r²SCAN+rVV10 predicts that C₁₈H₁₄O₂S₂ (P1̄) has a mean C Bader volume of 10.6 Å³, a mean H Bader volume of 6.2 Å³, a mean O Bader volume of 19.2 Å³ and a mean S Bader volume of 23.7 Å³. r²SCAN+rVV10 gives PdTiTe₄ (P2/m) (remark: metallic, and in good metals electrons carry most of the heat) a B/G ratio of 2.83, a longitudinal wave velocity of 2.80 km/s, a transverse acoustic velocity of 1.37 km/s, a Debye sound velocity vD of 1.54 km/s, a characteristic Debye temperature Θ of 154 K and a minimal lattice thermal conductivity (k_min) of 0.35 W/(m·K). r2SCAN predicts that Cs₃NaZn₂F₈ (P3̄m1) has a per-atom electron population of the occupied Cs(5p) states of 5.9, a Cs 5p-band center vs. VBM (occupied states) of -4.91 eV, a per-atom electron population of the occupied Zn(3d) states of 9.9, a Zn 3d-band center vs. VBM (occupied states) of -2.62 eV, a per-atom electron population of the occupied F(2p) states of 5.8 and a F 2p-band center vs. VBM (occupied states) of -1.36 eV. r2SCAN gives KPrF4 (Pnma) a G of 30.0 GPa, a Young modulus of 77.9 GPa, a Poisson's coefficient ν of 0.30, a D_calc of 4.61 g cm⁻³, a bulk modulus (K) of 61.7 GPa and an AU of 0.36. r2SCAN gives NiAs-type TiSb (P63/mmc) an average Ti Bader charge of 1.25 e and an average Sb Bader charge of -1.25 e. r2SCAN predicts that Ag3AuF12 (P-1) has an elastic tensor component C45 of 1.4 GPa, an elastic tensor component C46 of -3.5 GPa and an elastic tensor component C56 of -0.7 GPa. r²SCAN+U predicts that NaCeO2 (I41/amd) has a conduction-band density-of-states effective mass of 0.47 m_0, an effective density of states for electrons at T = 300 K of 8.2e+18 cm⁻³, an energy difference from the first conduction band to the next with the same spin of 0.55 eV, an effective hole mass for density of states calculations of 49 m_0, a 300 K effective density of valence-band states NV of 8.6e+21 cm⁻³ and an E(VB) − E(VB−1) in the spin channel of the valence-band maximum of 2.95 eV. r2SCAN predicts that Gd5Y11O24 (P1) has a mean Gd Bader volume of 15.2 Å³, a mean Y Bader volume of 13.0 Å³ and a mean O Bader volume of 16.2 Å³.